Simulation summary

NiTeSe (space group P3m1), tellurium-site sulfur, 1/9 substitution by DFT (PBEsol) -> density of states within about 0.4 eV of the Fermi level 0.483 states/eV per atom
Fe (space group I4/mmm), neutral Fe vacancy, 32-atom cell by DFT (PBE) -> density of states within about 0.4 eV of the Fermi level 1.295 states/eV per atom, spin polarisation near the Fermi level 0.03 %, net spin moment of the cell 2.543 μB, largest spin moment on one atom 2.063 μB